First-principles data

When STh2Y (R3m, rhombohedral) is calculated with PBEsol, fully quasi-harmonic, the mean linear thermal expansion at 300 K in the full quasi-harmonic approximation by PBEsol is 10.7 10⁻⁶/K.
We ran GGA-PBEsol on Dy2BiN (P4/nmm) and found that its mean linear thermal expansion at 300 K in the full quasi-harmonic approximation by PBEsol is 10.1 10⁻⁶/K and its share of the other modes' expansion at 300 K that stiffening modes cancel, by PBEsol is 0.0 %.
When Ga3LiNi2 (Immm, orthorhombic) is calculated with GGA-PBEsol, the mean linear thermal expansion at 300 K in the full quasi-harmonic approximation by PBEsol is 24.3 10⁻⁶/K, the share of the other modes' expansion at 300 K that stiffening modes cancel, by PBEsol is 0.0 % and the product of the bulk modulus at 0 K and the squared mean linear expansion at 300 K by PBEsol is 50.5 J/(m³ K²).
We ran GGA-PBEsol on N2SmTh (R-3m, rhombohedral) and found that its mean linear thermal expansion at 300 K in the full quasi-harmonic approximation by PBEsol is 7.2 10⁻⁶/K and its absolute value of the mean linear thermal expansion at 300 K by PBEsol is 7.0 10⁻⁶/K.